Computed values

Task: estimate the r2SCAN+rVV10 result for bis(ethylcyclopentadienyl)ruthenium adsorbed on a full inhibitor layer of methoxytrimethylsilane (bound by SiMe3(OMe) → SiC4H11O* + ½ H2; 2.5 per nm²), less one molecule per cell, on bare Ru(0001) (1.57 nm² cell).
Answer: closest approach of the molecule's C to any surface Ru atom 2.65 Å, h(Ru) of the precursor above the uppermost heavy atom of the unperturbed layer 0.2 Å and net molecular charge in the adsorbed state (Bader partitioning) 0.01 e